Calculations on Rb₂W₂O₇ in P2₁/c with hybrid DFT (HSE06) yield a formation energy per atom of -2.19 eV atom⁻¹.
Calculations on La12NbSb3O28 in C2/m with r²SCANh yield a formation energy per atom of -3.29 eV atom⁻¹.
Calculations on Cs₃BAs₂ in C2/c with DFT (r2SCAN) yield a formation energy per atom of -0.54 eV atom⁻¹.
With r²SCAN+rVV10, we obtain for Cs2Th3Te6 in C2/m a formation energy per atom of -1.40 eV atom⁻¹.
With r²SCAN+rVV10, we obtain for CeAgZnAs₂ in P3m1 a formation energy per atom of -0.76 eV atom⁻¹.
Calculations on GaNb₃O₉ in C2/c with DFT (r2SCAN) yield a formation energy per atom of -2.58 eV atom⁻¹.
Calculations on Co(HCO₂)₂·2H₂O in P2₁/c with r²SCAN+U yield a formation energy per atom of -1.09 eV atom⁻¹.
Calculations on BaMn₂Si₂ in I4/mmm with DFT (r2SCAN) yield a formation energy per atom of -0.39 eV atom⁻¹.